G0W0+BSE run on lead scandium tantalate (#25) finished: index of refraction n at a wavelength of 589 nm accounting for electron-hole attraction = 2.615; vs measured: Pb2ScTaO6 (perovskite): refractive index = 2.589 (single crystal, at 457 nm, prism critical angle)
rVV10 run on TaMnPt6 (P4/mmm) (remark: without LO-TO splitting) finished: maximum zone-center phonon frequency (no LO-TO splitting) = 183 cm⁻¹